DFT-PBEsol predicts that the band of the antisymmetric deformation of SiH3 bonded to Si (2 modes per cell) at the reacting site after the step SiH4(g) → SiH3* + H* (at an adatom and the nearest rest atom (bare Si and bare Si)) on clean Si(111)-2×2 with adatoms (supercell cross-section 1.5 nm²) (remark: not checked against measurements; the product may have lower forms; rough, from few k-points) has an integrated IR absorption intensity per cell, summed over both in-plane polarisations of 150 km/mol.